Relaxed structures from a DFT study of these cases:
- H2 adsorbed on AlN(0001), with NH2 on three in four of the top Al atoms and NH3 on the rest, carrying the product of Ru(PhEt)(Et-chd) → Ru(PhEt)* + Et-chd
- the reaction Ru(PhEt)* + H2 → RuH(PhEt·H)* on AlN(0001), with NH2 on three in four of the top Al atoms and NH3 on the rest, carrying the product of Ru(PhEt)(Et-chd) → Ru(PhEt)* + Et-chd
- the reaction Ru(PhEt)* + H2 → Ru(H2)* + PhEt (with the co-reactant's H-H bond parted) on AlN(0001), with NH2 on three in four of the top Al atoms and NH3 on the rest, carrying the product of Ru(PhEt)(Et-chd) → Ru(PhEt)* + Et-chd

They can include metastable forms and reference structures, such as a clean host or a free molecule. Learned potentials proposed many of the starting structures, and made any amorphous part.

A slab (Al48C8H48N60Ru), relaxed in r2SCAN+rVV10 with the first 57 atoms held:
165
Lattice="10.7517 0 0 -5.3759 9.3113 0 0 0 32.5" pbc="T T F"
H 1.787 0.009 6
H -0.886 1.552 6
H 1.786 3.095 6
H 7.163 3.113 6
H 4.49 4.656 6
H 1.787 6.216 6
H 7.163 6.199 6
H -0.885 7.759 6
H 1.787 9.303 6
N 7.169 0.002 7.022
N 4.48 1.552 7.023
N 9.854 1.552 7.022
N 1.793 3.106 7.022
N 7.169 3.103 7.022
N -0.896 4.656 7.023
N 4.478 4.656 7.022
N -3.583 6.209 7.023
N 1.793 6.206 7.022
N -0.897 7.76 7.023
N 4.48 7.759 7.023
N -3.583 9.31 7.023
Al 3.621 0.063 7.587
Al 0.896 1.552 7.617
Al 6.199 1.552 7.587
Al 3.62 3.041 7.587
Al -1.755 3.167 7.587
Al 0.823 4.656 7.587
Al 6.272 4.656 7.617
Al -1.755 6.144 7.587
Al 3.62 6.271 7.587
Al 0.896 7.76 7.617
Al 6.199 7.759 7.587
Al 3.621 9.248 7.587
N 3.584 0 9.482
N 8.96 0 9.482
N 0.896 1.552 9.482
N 6.272 1.552 9.482
N -1.792 3.104 9.482
N 3.584 3.104 9.482
N 0.896 4.656 9.482
N 6.272 4.656 9.482
N -1.792 6.207 9.482
N 3.584 6.207 9.482
N -4.48 7.759 9.482
N 0.896 7.759 9.482
Al 1.792 0 10.07
Al 7.168 0 10.07
Al -0.896 1.552 10.07
Al 4.48 1.552 10.07
Al 1.792 3.104 10.07
Al 7.168 3.104 10.07
Al -0.896 4.656 10.07
Al 4.48 4.656 10.07
Al -3.584 6.207 10.07
Al 1.792 6.207 10.07
Al -0.896 7.759 10.07
Al 4.48 7.759 10.07
N -0.889 1.545 11.949
N 1.788 3.099 11.949
N 7.171 3.107 11.946
N 4.482 4.655 11.949
N 1.79 6.215 11.949
N 1.788 9.306 11.949
N 1.793 0.004 11.957
N 4.479 1.551 11.959
N -0.896 4.658 11.957
N 7.163 6.207 11.953
N -0.896 7.758 11.955
N 4.482 7.763 11.955
Al 8.953 0.002 12.57
Al 0.896 1.55 12.589
Al 6.279 1.553 12.558
Al -1.786 3.093 12.556
Al 3.577 3.106 12.558
Al 0.903 4.657 12.556
Al 6.274 4.652 12.567
Al -1.799 6.211 12.569
Al 3.582 6.211 12.553
Al -4.477 7.765 12.573
Al 0.892 7.761 12.584
Al -1.793 9.306 12.574
N 6.279 1.564 14.434
N -1.772 3.088 14.43
N 3.576 3.111 14.444
N 6.269 4.647 14.442
N 0.907 4.662 14.433
N 3.586 6.212 14.429
N 0.899 1.553 14.469
N -1.812 6.201 14.459
N -4.479 7.768 14.462
N 0.885 7.759 14.463
N -1.782 9.31 14.463
N 3.565 9.308 14.453
Al 4.488 1.568 14.97
Al -0.89 4.648 14.968
Al 4.485 4.665 15.024
Al 4.478 7.761 15.005
Al 1.804 0.013 15.103
Al 7.145 0.004 15.081
Al 9.859 1.534 15.087
Al 1.782 3.113 15.084
Al 7.193 3.112 15.065
Al 1.794 6.212 15.063
Al 7.14 6.194 15.07
Al -0.903 7.745 15.098
N 1.911 0.128 16.943
N 6.925 0.083 16.922
N 9.894 1.355 16.926
N 4.551 1.569 16.919
N 1.61 3.099 16.935
N 7.314 3.187 16.876
N -0.827 4.634 16.9
N 4.376 4.736 16.897
N 7.046 6.256 16.947
N 1.812 6.362 16.911
N -0.883 7.603 16.948
N 4.364 7.768 16.929
H 5.239 0.817 17.134
H 3.717 5.477 17.124
H 3.389 7.492 17.149
H 3.904 3.911 17.246
H -0.012 4.046 17.168
H -1.703 4.223 17.245
H -0.703 5.595 17.24
H 0.945 6.801 17.213
H -3.726 7.238 17.216
H 4.527 8.735 17.239
H 3.63 1.34 17.303
H 1.734 2.155 17.296
H 7.124 0.974 17.36
H 9.039 1.133 17.416
H 4.943 2.398 17.364
H 7.991 2.668 17.415
H -2.873 5.873 17.38
H 1.061 0.24 17.48
H -0.313 1.998 17.484
H 1.911 5.559 17.516
H 4.937 7.102 17.54
H -1.717 7.433 17.487
H -0.303 8.254 17.461
H 1.855 8.647 17.53
H -2.786 8.927 17.483
H 2.103 3.719 17.559
H 6.705 3.668 17.55
Ru 5.747 5.329 18.484
H 5.431 1.233 19.646
H 3.994 3.451 19.837
H -2.698 8.318 19.819
H -2.52 5.785 19.934
H -2.121 8.777 19.921
C 4.946 3.975 19.954
C 7.279 5.263 20.01
C 6.131 3.157 20.241
C 7.31 3.825 20.27
C 4.887 5.347 20.38
C 6.137 6.037 20.408
H 6.984 1.219 20.472
C 5.993 1.685 20.478
H 8.249 3.314 20.473
H 3.953 5.835 20.635
H 6.206 7.084 20.681
C 5.272 1.355 21.788
H 4.28 1.809 21.811
H 5.156 0.277 21.918
H 5.833 1.746 22.638

A slab (Al48C8H48N60Ru), relaxed in r2SCAN+rVV10 with the first 57 atoms held:
165
Lattice="10.7517 0 0 -5.3759 9.3113 0 0 0 32.5" pbc="T T F"
H 1.787 0.009 6
H -0.886 1.552 6
H 1.786 3.095 6
H 7.163 3.113 6
H 4.49 4.656 6
H 1.787 6.216 6
H 7.163 6.199 6
H -0.885 7.759 6
H 1.787 9.303 6
N 7.169 0.002 7.022
N 4.48 1.552 7.023
N 9.854 1.552 7.022
N 1.793 3.106 7.022
N 7.169 3.103 7.022
N -0.896 4.656 7.023
N 4.478 4.656 7.022
N -3.583 6.209 7.023
N 1.793 6.206 7.022
N -0.897 7.76 7.023
N 4.48 7.759 7.023
N -3.583 9.31 7.023
Al 3.621 0.063 7.587
Al 0.896 1.552 7.617
Al 6.199 1.552 7.587
Al 3.62 3.041 7.587
Al -1.755 3.167 7.587
Al 0.823 4.656 7.587
Al 6.272 4.656 7.617
Al -1.755 6.144 7.587
Al 3.62 6.271 7.587
Al 0.896 7.76 7.617
Al 6.199 7.759 7.587
Al 3.621 9.248 7.587
N 3.584 0 9.482
N 8.96 0 9.482
N 0.896 1.552 9.482
N 6.272 1.552 9.482
N -1.792 3.104 9.482
N 3.584 3.104 9.482
N 0.896 4.656 9.482
N 6.272 4.656 9.482
N -1.792 6.207 9.482
N 3.584 6.207 9.482
N -4.48 7.759 9.482
N 0.896 7.759 9.482
Al 1.792 0 10.07
Al 7.168 0 10.07
Al -0.896 1.552 10.07
Al 4.48 1.552 10.07
Al 1.792 3.104 10.07
Al 7.168 3.104 10.07
Al -0.896 4.656 10.07
Al 4.48 4.656 10.07
Al -3.584 6.207 10.07
Al 1.792 6.207 10.07
Al -0.896 7.759 10.07
Al 4.48 7.759 10.07
N 7.17 3.105 11.947
N 4.481 4.653 11.949
N 7.165 6.21 11.947
N 1.794 0.008 11.954
N -0.889 1.548 11.952
N 4.476 1.551 11.956
N 1.786 3.102 11.954
N -0.894 4.655 11.957
N 1.791 6.211 11.953
N -0.891 7.757 11.953
N 4.48 7.761 11.958
N 1.788 9.305 11.95
Al 8.954 0.004 12.565
Al 6.272 1.55 12.551
Al 0.898 1.553 12.592
Al -1.786 3.096 12.557
Al 3.575 3.105 12.565
Al 0.901 4.659 12.573
Al 6.273 4.658 12.558
Al -1.795 6.209 12.561
Al 3.583 6.204 12.56
Al -4.474 7.768 12.563
Al 0.896 7.757 12.587
Al -1.791 9.303 12.571
N 8.946 0.001 14.45
N 6.267 1.556 14.428
N -1.785 3.091 14.44
N 6.277 4.656 14.425
N -1.803 6.199 14.441
N 3.594 6.203 14.441
N -4.475 7.778 14.447
N 0.897 1.553 14.474
N 3.572 3.104 14.45
N 0.895 4.667 14.462
N 0.897 7.756 14.467
N -1.779 9.299 14.458
Al 4.478 1.557 14.981
Al 7.164 3.109 15.016
Al -0.907 4.647 14.987
Al 4.483 7.76 14.978
Al 1.809 0.012 15.097
Al 7.152 0.006 15.076
Al 9.856 1.535 15.09
Al 1.778 3.113 15.104
Al 4.494 4.65 15.05
Al 1.808 6.214 15.092
Al 7.153 6.209 15.052
Al -0.891 7.735 15.086
N 1.948 0.134 16.938
N -0.795 1.382 16.936
N 4.525 1.509 16.924
N 7.232 3.042 16.882
N 1.621 3.138 16.948
N 4.521 4.537 16.895
N -0.892 4.672 16.933
N 1.942 6.321 16.938
N 7.03 6.266 16.889
N -0.847 7.531 16.927
N 4.433 7.8 16.919
N 1.594 9.285 16.925
H 8.185 2.826 17.15
H 5.273 0.828 17.169
H 3.609 1.155 17.235
H 6.716 2.246 17.232
H -0.129 4.053 17.244
H -0.655 5.657 17.163
H 3.498 7.465 17.204
H 4.563 8.79 17.193
H 3.771 3.982 17.292
H -3.78 7.201 17.277
H 1.721 8.337 17.273
H -0.1 1.996 17.35
H 1.905 2.305 17.45
H 4.74 2.384 17.412
H 4.521 5.39 17.448
H 2.533 5.673 17.438
H 5.139 7.219 17.373
H -1.711 7.327 17.408
H 1.114 0.316 17.482
H 7.514 0.565 17.535
H 1.857 3.948 17.5
H -1.75 4.465 17.472
H -3.05 5.752 17.511
H 1.093 6.455 17.471
H -0.293 8.158 17.494
H -2.818 8.83 17.455
H 9.172 1.345 17.568
Ru 6.394 4.519 18.301
H 6.013 1.983 19.557
H 8.505 2.226 19.709
C 5.88 3.056 19.733
H -0.12 6.037 19.742
C 5.535 5.642 19.933
H 0.588 5.901 19.925
H 5.387 6.722 19.935
C 7.104 3.779 20.088
H -1.512 3.765 20.15
C 6.896 5.186 20.193
C 4.601 3.48 20.345
C 8.404 3.092 20.379
C 4.425 4.81 20.442
H -3.043 5.866 20.441
H 3.903 2.76 20.763
H 3.568 5.254 20.942
C 8.502 2.613 21.828
H 9.445 2.097 22.019
H 7.684 1.929 22.06
H 8.429 3.458 22.514

A slab (Al48C8H46N60Ru), relaxed in r2SCAN+rVV10 with the first 57 atoms held:
163
Lattice="10.7517 0 0 -5.3759 9.3113 0 0 0 32.5" pbc="T T F"
H 1.787 0.009 6
H -0.886 1.552 6
H 1.786 3.095 6
H 7.163 3.113 6
H 4.49 4.656 6
H 1.787 6.216 6
H 7.163 6.199 6
H -0.885 7.759 6
H 1.787 9.303 6
N 7.169 0.002 7.022
N 4.48 1.552 7.023
N 9.854 1.552 7.022
N 1.793 3.106 7.022
N 7.169 3.103 7.022
N -0.896 4.656 7.023
N 4.478 4.656 7.022
N -3.583 6.209 7.023
N 1.793 6.206 7.022
N -0.897 7.76 7.023
N 4.48 7.759 7.023
N -3.583 9.31 7.023
Al 3.621 0.063 7.587
Al 0.896 1.552 7.617
Al 6.199 1.552 7.587
Al 3.62 3.041 7.587
Al -1.755 3.167 7.587
Al 0.823 4.656 7.587
Al 6.272 4.656 7.617
Al -1.755 6.144 7.587
Al 3.62 6.271 7.587
Al 0.896 7.76 7.617
Al 6.199 7.759 7.587
Al 3.621 9.248 7.587
N 3.584 0 9.482
N 8.96 0 9.482
N 0.896 1.552 9.482
N 6.272 1.552 9.482
N -1.792 3.104 9.482
N 3.584 3.104 9.482
N 0.896 4.656 9.482
N 6.272 4.656 9.482
N -1.792 6.207 9.482
N 3.584 6.207 9.482
N -4.48 7.759 9.482
N 0.896 7.759 9.482
Al 1.792 0 10.07
Al 7.168 0 10.07
Al -0.896 1.552 10.07
Al 4.48 1.552 10.07
Al 1.792 3.104 10.07
Al 7.168 3.104 10.07
Al -0.896 4.656 10.07
Al 4.48 4.656 10.07
Al -3.584 6.207 10.07
Al 1.792 6.207 10.07
Al -0.896 7.759 10.07
Al 4.48 7.759 10.07
N 7.17 3.105 11.948
N 4.481 4.653 11.949
N 7.165 6.21 11.948
N 1.794 0.008 11.953
N -0.889 1.548 11.952
N 4.476 1.551 11.957
N 1.786 3.102 11.954
N -0.894 4.655 11.956
N 1.79 6.211 11.953
N -0.891 7.757 11.953
N 4.48 7.761 11.958
N 1.788 9.306 11.951
Al 8.954 0.005 12.564
Al 0.898 1.553 12.592
Al 6.273 1.55 12.551
Al -1.786 3.097 12.558
Al 3.575 3.105 12.565
Al 0.901 4.659 12.574
Al 6.273 4.658 12.558
Al -1.794 6.209 12.56
Al 3.582 6.204 12.56
Al -4.474 7.769 12.562
Al 0.896 7.757 12.587
Al -1.791 9.303 12.571
N 8.946 0.001 14.449
N 6.268 1.557 14.429
N -1.785 3.091 14.441
N 6.277 4.657 14.427
N -1.802 6.199 14.441
N 3.593 6.203 14.441
N -4.475 7.779 14.445
N 0.897 1.554 14.474
N 3.571 3.103 14.45
N 0.895 4.667 14.462
N 0.898 7.756 14.467
N -1.779 9.299 14.458
Al 4.479 1.558 14.982
Al 7.165 3.109 15.019
Al -0.907 4.648 14.988
Al 4.494 4.649 15.049
Al 7.153 6.21 15.049
Al 4.483 7.76 14.976
Al 1.809 0.013 15.096
Al 7.153 0.006 15.075
Al 9.857 1.534 15.089
Al 1.778 3.112 15.104
Al 1.807 6.214 15.093
Al -0.891 7.735 15.086
N 1.949 0.137 16.938
N -0.796 1.382 16.935
N 4.526 1.51 16.925
N 7.237 3.046 16.887
N 1.618 3.138 16.947
N 4.519 4.534 16.894
N -0.896 4.675 16.936
N 1.941 6.32 16.94
N 7.032 6.275 16.885
N -0.844 7.532 16.928
N 4.435 7.797 16.916
N 1.595 9.286 16.924
H 5.276 0.83 17.17
H 3.61 1.157 17.237
H 6.716 2.254 17.24
H 8.189 2.825 17.153
H -0.135 4.053 17.247
H -0.66 5.66 17.164
H 3.499 7.467 17.203
H 4.571 8.786 17.19
H 3.77 3.979 17.291
H -3.78 7.21 17.271
H 1.723 8.34 17.274
H -0.103 1.997 17.353
H 1.904 2.307 17.449
H 4.741 2.385 17.412
H 4.518 5.388 17.446
H 2.533 5.675 17.442
H 5.139 7.213 17.368
H -1.709 7.334 17.411
H 1.115 0.32 17.481
H 7.512 0.569 17.534
H 1.859 3.949 17.496
H -1.756 4.467 17.471
H -3.049 5.764 17.509
H 1.091 6.457 17.472
H -0.29 8.163 17.491
H -2.818 8.833 17.456
H 9.172 1.333 17.567
Ru 6.394 4.527 18.302
H 6.05 2.001 19.585
H 8.558 2.301 19.731
C 5.901 3.073 19.748
C 5.517 5.654 19.924
H 5.352 6.732 19.912
C 7.115 3.819 20.097
H -1.503 3.856 20.185
C 6.885 5.224 20.185
C 8.427 3.162 20.402
C 4.618 3.483 20.361
C 4.421 4.811 20.443
H -3.063 5.918 20.419
H 3.934 2.757 20.793
H 3.558 5.248 20.938
C 8.518 2.681 21.851
H 7.709 1.982 22.072
H 9.468 2.182 22.051
H 8.423 3.524 22.538

A slab (Al48C8H46N60Ru), relaxed in r2SCAN+rVV10 with the first 57 atoms held:
163
Lattice="10.7517 0 0 -5.3759 9.3113 0 0 0 32.5" pbc="T T F"
H 1.787 0.009 6
H -0.886 1.552 6
H 1.786 3.095 6
H 7.163 3.113 6
H 4.49 4.656 6
H 1.787 6.216 6
H 7.163 6.199 6
H -0.885 7.759 6
H 1.787 9.303 6
N 7.169 0.002 7.022
N 4.48 1.552 7.023
N 9.854 1.552 7.022
N 1.793 3.106 7.022
N 7.169 3.103 7.022
N -0.896 4.656 7.023
N 4.478 4.656 7.022
N -3.583 6.209 7.023
N 1.793 6.206 7.022
N -0.897 7.76 7.023
N 4.48 7.759 7.023
N -3.583 9.31 7.023
Al 3.621 0.063 7.587
Al 0.896 1.552 7.617
Al 6.199 1.552 7.587
Al 3.62 3.041 7.587
Al -1.755 3.167 7.587
Al 0.823 4.656 7.587
Al 6.272 4.656 7.617
Al -1.755 6.144 7.587
Al 3.62 6.271 7.587
Al 0.896 7.76 7.617
Al 6.199 7.759 7.587
Al 3.621 9.248 7.587
N 3.584 0 9.482
N 8.96 0 9.482
N 0.896 1.552 9.482
N 6.272 1.552 9.482
N -1.792 3.104 9.482
N 3.584 3.104 9.482
N 0.896 4.656 9.482
N 6.272 4.656 9.482
N -1.792 6.207 9.482
N 3.584 6.207 9.482
N -4.48 7.759 9.482
N 0.896 7.759 9.482
Al 1.792 0 10.07
Al 7.168 0 10.07
Al -0.896 1.552 10.07
Al 4.48 1.552 10.07
Al 1.792 3.104 10.07
Al 7.168 3.104 10.07
Al -0.896 4.656 10.07
Al 4.48 4.656 10.07
Al -3.584 6.207 10.07
Al 1.792 6.207 10.07
Al -0.896 7.759 10.07
Al 4.48 7.759 10.07
N -0.889 1.546 11.949
N 1.788 3.098 11.948
N 7.171 3.107 11.945
N 4.482 4.655 11.95
N 1.79 6.215 11.947
N 1.787 9.307 11.95
N 1.793 0.003 11.957
N 4.48 1.551 11.959
N -0.897 4.658 11.958
N 7.162 6.208 11.953
N -0.896 7.758 11.955
N 4.483 7.764 11.955
Al 8.953 0.003 12.568
Al 0.896 1.55 12.589
Al 6.279 1.555 12.561
Al 3.577 3.105 12.557
Al 8.964 3.093 12.557
Al 0.904 4.657 12.554
Al 6.275 4.652 12.567
Al -1.8 6.211 12.569
Al 3.582 6.211 12.552
Al -4.477 7.765 12.573
Al 0.892 7.761 12.583
Al -1.793 9.306 12.574
N 6.28 1.567 14.439
N -1.775 3.088 14.432
N 3.576 3.109 14.442
N 6.27 4.647 14.442
N 0.908 4.661 14.43
N 3.585 6.212 14.426
N 3.565 9.31 14.449
N 3.594 0 14.464
N 0.9 1.552 14.469
N -1.813 6.202 14.46
N -4.478 7.768 14.465
N 0.886 7.759 14.462
Al 4.488 1.568 14.974
Al -0.889 4.647 14.962
Al 4.484 4.664 15.017
Al 4.476 7.762 15.004
Al 1.804 0.012 15.106
Al 7.146 0.004 15.077
Al 9.859 1.533 15.086
Al 1.783 3.112 15.082
Al 7.191 3.115 15.074
Al 1.795 6.211 15.063
Al 7.139 6.193 15.074
Al -0.902 7.746 15.096
N 1.924 0.124 16.949
N 6.921 0.081 16.918
N 9.894 1.358 16.924
N 4.547 1.56 16.925
N 1.611 3.093 16.932
N 7.317 3.208 16.89
N -0.821 4.622 16.891
N 4.365 4.73 16.886
N 1.805 6.359 16.913
N -0.886 7.6 16.942
N 4.356 7.769 16.92
N 7.042 6.238 16.955
H 5.243 0.814 17.134
H 3.693 5.463 17.101
H 3.38 7.503 17.14
H 3.899 3.9 17.232
H -0.005 4.032 17.157
H -1.699 4.209 17.23
H -0.696 5.58 17.236
H 0.934 6.798 17.204
H -3.708 7.216 17.239
H 4.53 8.731 17.236
H 3.625 1.315 17.299
H 1.734 2.148 17.291
H 7.131 0.965 17.364
H 9.046 1.123 17.417
H 4.924 2.389 17.381
H 7.973 2.66 17.426
H -2.892 5.822 17.385
H 1.073 0.212 17.491
H -0.311 1.996 17.485
H 1.899 5.558 17.522
H 4.918 7.081 17.542
H -1.704 7.367 17.481
H -0.324 8.248 17.477
H 1.846 8.636 17.517
H -2.775 8.889 17.459
H 2.104 3.711 17.558
H 6.695 3.673 17.56
Ru 5.686 5.38 18.486
H -1.59 5.675 19.448
H -2.456 7.2 19.629
H 3.845 3.598 19.88
C 4.782 4.139 20.009
C 7.131 5.478 20.114
C -2.305 6.213 20.085
C 4.697 5.54 20.311
C 5.966 3.381 20.39
C 7.141 4.055 20.446
C 5.938 6.24 20.368
H 3.745 6.039 20.456
H 5.902 2.319 20.61
H 5.985 7.31 20.553
H 8.073 3.562 20.714
H -0.73 6.913 21.424
C -1.689 6.393 21.474
H -1.523 5.427 21.954
H -2.359 6.967 22.116

A slab (Al48H38N60Ru), relaxed in r2SCAN+rVV10 with the first 57 atoms held:
147
Lattice="10.7517 0 0 -5.3759 9.3113 0 0 0 32.5" pbc="T T F"
H 1.787 0.009 6
H -0.886 1.552 6
H 1.786 3.095 6
H 7.163 3.113 6
H 4.49 4.656 6
H 1.787 6.216 6
H 7.163 6.199 6
H -0.885 7.759 6
H 1.787 9.303 6
N 7.169 0.002 7.022
N 4.48 1.552 7.023
N 9.854 1.552 7.022
N 1.793 3.106 7.022
N 7.169 3.103 7.022
N -0.896 4.656 7.023
N 4.478 4.656 7.022
N -3.583 6.209 7.023
N 1.793 6.206 7.022
N -0.897 7.76 7.023
N 4.48 7.759 7.023
N -3.583 9.31 7.023
Al 3.621 0.063 7.587
Al 0.896 1.552 7.617
Al 6.199 1.552 7.587
Al 3.62 3.041 7.587
Al -1.755 3.167 7.587
Al 0.823 4.656 7.587
Al 6.272 4.656 7.617
Al -1.755 6.144 7.587
Al 3.62 6.271 7.587
Al 0.896 7.76 7.617
Al 6.199 7.759 7.587
Al 3.621 9.248 7.587
N 3.584 0 9.482
N 8.96 0 9.482
N 0.896 1.552 9.482
N 6.272 1.552 9.482
N -1.792 3.104 9.482
N 3.584 3.104 9.482
N 0.896 4.656 9.482
N 6.272 4.656 9.482
N -1.792 6.207 9.482
N 3.584 6.207 9.482
N -4.48 7.759 9.482
N 0.896 7.759 9.482
Al 1.792 0 10.07
Al 7.168 0 10.07
Al -0.896 1.552 10.07
Al 4.48 1.552 10.07
Al 1.792 3.104 10.07
Al 7.168 3.104 10.07
Al -0.896 4.656 10.07
Al 4.48 4.656 10.07
Al -3.584 6.207 10.07
Al 1.792 6.207 10.07
Al -0.896 7.759 10.07
Al 4.48 7.759 10.07
N 1.788 6.215 11.949
N 1.793 0.005 11.958
N -0.891 1.546 11.956
N 4.48 1.549 11.958
N 1.785 3.098 11.95
N 7.171 3.105 11.95
N -0.896 4.655 11.96
N 4.482 4.653 11.952
N 7.164 6.208 11.951
N -0.893 7.76 11.955
N 4.482 7.764 11.957
N 1.789 9.309 11.956
Al 3.581 6.212 12.546
Al 8.954 0.002 12.574
Al 0.895 1.55 12.59
Al 6.276 1.554 12.565
Al 3.574 3.099 12.551
Al 8.964 3.093 12.563
Al 0.904 4.658 12.556
Al 6.277 4.654 12.561
Al -1.796 6.212 12.559
Al -4.476 7.765 12.567
Al 0.894 7.762 12.585
Al -1.792 9.307 12.573
N 6.272 1.567 14.448
N -1.777 3.09 14.447
N 3.568 3.1 14.433
N 0.907 4.666 14.436
N 6.275 4.653 14.436
N -1.802 6.204 14.443
N 3.586 6.212 14.422
N 3.593 0 14.465
N 0.896 1.551 14.472
N -4.474 7.767 14.456
N 0.89 7.761 14.466
N 3.57 9.302 14.464
Al 4.481 1.569 14.994
Al -0.89 4.653 14.961
Al 4.483 4.655 14.982
Al 4.486 7.753 14.996
Al 1.805 0.01 15.099
Al 7.148 0.006 15.089
Al 9.859 1.53 15.098
Al 1.775 3.113 15.083
Al 7.182 3.115 15.068
Al 1.8 6.215 15.067
Al 7.158 6.2 15.062
Al -0.9 7.747 15.085
N 4.345 4.651 16.847
N 1.877 0.15 16.944
N 6.958 0.08 16.931
N 9.884 1.349 16.938
N 4.49 1.556 16.948
N 1.586 3.115 16.929
N 7.304 3.202 16.902
N -0.842 4.678 16.9
N 7.114 6.281 16.935
N 1.844 6.382 16.915
N -0.844 7.615 16.939
N 4.422 7.684 16.938
H 3.762 3.872 17.129
H 3.796 5.447 17.143
H 5.21 0.851 17.183
H 3.568 1.212 17.247
H -0.048 4.072 17.179
H -0.681 5.654 17.2
H -3.806 7.244 17.21
H 3.439 7.426 17.161
H 1.745 2.196 17.332
H 8.106 2.728 17.302
H -1.72 4.326 17.287
H -2.737 6.056 17.336
H 0.975 6.787 17.251
H 4.611 8.626 17.293
H 0.997 0.352 17.404
H 7.166 0.96 17.384
H 9.052 1.057 17.429
H -0.202 8.27 17.373
H -0.34 1.994 17.51
H 4.738 2.385 17.515
H 4.995 6.991 17.467
H -1.686 7.608 17.491
H 1.892 8.633 17.523
H 6.51 2.993 17.557
H 1.986 3.788 17.565
H 2.039 5.624 17.552
H -2.932 8.896 17.554
Ru 5.946 4.765 18.143
H 5.03 5.754 19.01
H 5.194 3.632 19.054

A slab (Al48C8H48N60Ru), relaxed in r2SCAN+rVV10 with the first 57 atoms held:
165
Lattice="10.7517 0 0 -5.3759 9.3113 0 0 0 32.5" pbc="T T F"
H 1.787 0.009 6
H -0.886 1.552 6
H 1.786 3.095 6
H 7.163 3.113 6
H 4.49 4.656 6
H 1.787 6.216 6
H 7.163 6.199 6
H -0.885 7.759 6
H 1.787 9.303 6
N 7.169 0.002 7.022
N 4.48 1.552 7.023
N 9.854 1.552 7.022
N 1.793 3.106 7.022
N 7.169 3.103 7.022
N -0.896 4.656 7.023
N 4.478 4.656 7.022
N -3.583 6.209 7.023
N 1.793 6.206 7.022
N -0.897 7.76 7.023
N 4.48 7.759 7.023
N -3.583 9.31 7.023
Al 3.621 0.063 7.587
Al 0.896 1.552 7.617
Al 6.199 1.552 7.587
Al 3.62 3.041 7.587
Al -1.755 3.167 7.587
Al 0.823 4.656 7.587
Al 6.272 4.656 7.617
Al -1.755 6.144 7.587
Al 3.62 6.271 7.587
Al 0.896 7.76 7.617
Al 6.199 7.759 7.587
Al 3.621 9.248 7.587
N 3.584 0 9.482
N 8.96 0 9.482
N 0.896 1.552 9.482
N 6.272 1.552 9.482
N -1.792 3.104 9.482
N 3.584 3.104 9.482
N 0.896 4.656 9.482
N 6.272 4.656 9.482
N -1.792 6.207 9.482
N 3.584 6.207 9.482
N -4.48 7.759 9.482
N 0.896 7.759 9.482
Al 1.792 0 10.07
Al 7.168 0 10.07
Al -0.896 1.552 10.07
Al 4.48 1.552 10.07
Al 1.792 3.104 10.07
Al 7.168 3.104 10.07
Al -0.896 4.656 10.07
Al 4.48 4.656 10.07
Al -3.584 6.207 10.07
Al 1.792 6.207 10.07
Al -0.896 7.759 10.07
Al 4.48 7.759 10.07
N 7.17 3.105 11.947
N 4.481 4.653 11.949
N -3.587 6.211 11.948
N 1.794 0.008 11.953
N -0.889 1.548 11.952
N 4.475 1.551 11.957
N 1.786 3.103 11.955
N -0.894 4.655 11.957
N 1.791 6.211 11.953
N -0.891 7.757 11.952
N 4.48 7.761 11.958
N 1.788 9.306 11.95
Al 8.954 0.004 12.565
Al 0.898 1.553 12.592
Al 6.272 1.55 12.55
Al -1.786 3.096 12.557
Al 3.575 3.105 12.565
Al 0.901 4.659 12.574
Al 6.273 4.658 12.558
Al -1.794 6.209 12.56
Al 3.583 6.204 12.561
Al -4.475 7.769 12.563
Al 0.896 7.757 12.587
Al -1.791 9.303 12.571
N 8.946 0.001 14.45
N 6.267 1.557 14.427
N -1.784 3.091 14.44
N 6.277 4.657 14.425
N -1.802 6.199 14.441
N 3.594 6.203 14.442
N -4.475 7.779 14.446
N 0.898 1.554 14.474
N 3.571 3.104 14.45
N 0.895 4.668 14.463
N 0.898 7.756 14.467
N -1.779 9.299 14.458
Al 4.478 1.558 14.981
Al 7.165 3.109 15.015
Al -0.907 4.648 14.988
Al 7.153 6.209 15.049
Al 4.484 7.761 14.979
Al 1.809 0.012 15.097
Al 7.152 0.008 15.075
Al 9.857 1.534 15.09
Al 1.778 3.113 15.104
Al 4.494 4.65 15.05
Al 1.808 6.215 15.094
Al -0.89 7.735 15.087
N 1.947 0.135 16.939
N 9.953 1.379 16.936
N 4.524 1.509 16.924
N 7.236 3.041 16.881
N 1.616 3.136 16.948
N 4.521 4.535 16.895
N -0.894 4.672 16.935
N 1.943 6.321 16.942
N 7.032 6.27 16.886
N -0.845 7.53 16.928
N 4.434 7.795 16.919
N 1.591 9.285 16.922
H 8.187 2.816 17.148
H 5.271 0.827 17.168
H 3.607 1.155 17.235
H 6.713 2.25 17.229
H -0.129 4.052 17.242
H -0.661 5.657 17.165
H 3.497 7.462 17.202
H 4.566 8.783 17.199
H 3.774 3.978 17.294
H -3.784 7.204 17.272
H 1.719 8.338 17.271
H -0.114 1.996 17.362
H 1.897 2.3 17.445
H 4.739 2.382 17.413
H 2.531 5.668 17.439
H 5.137 7.211 17.374
H -1.71 7.332 17.41
H 1.111 0.317 17.479
H 7.499 0.566 17.542
H 1.864 3.941 17.503
H -1.752 4.46 17.472
H 4.526 5.385 17.452
H -3.045 5.762 17.506
H 1.09 6.452 17.471
H -0.292 8.163 17.49
H -2.822 8.83 17.458
H 9.166 1.316 17.563
Ru 6.401 4.52 18.298
H 6.029 1.985 19.556
H 8.547 2.27 19.662
C 5.893 3.058 19.731
H 2.799 8.222 19.7
C 5.54 5.642 19.93
H 5.387 6.722 19.93
C 7.116 3.786 20.085
H 2.933 8.849 20.077
H -1.502 3.799 20.179
C 6.902 5.192 20.189
C 4.615 3.477 20.347
C 8.421 3.105 20.367
C 4.433 4.807 20.442
H -3.039 5.875 20.432
H 3.921 2.756 20.77
H 3.575 5.249 20.942
C 8.506 2.564 21.795
H 7.694 1.86 21.987
H 9.454 2.052 21.975
H 8.414 3.376 22.518
